DFT results

* Rb₃K₃Cd₆As₄P₂ [C2/m]: PBEsol ΔH_mix relative to RbKCd₂P₂ (P-3m1) and RbKCd₂As₂ (P-3m1) 0.798 meV per atom